Computed values

Within HSE06@PBE, HfZr3S8 (P-4m2) is found to have a calculated smallest direct gap of 1.939 eV. A sheet of SnHf3SSe7 was studied in GGA-PBE, where its electron affinity χ equals 5.61 eV. Au3Mn (#65) was studied in GGA-PBEsol (remark: not the ground state), where its V/N equals 16.5 Å^3/atom. HfLi8O6 (#148) (ε_biax = -1% in the (0001) plane) was studied in PET-OMat-S (machine-learned potential), where its strain energy E_s equals 1.149 meV/atom and its average in-plane stress (tensile positive) equals -2.096 GPa.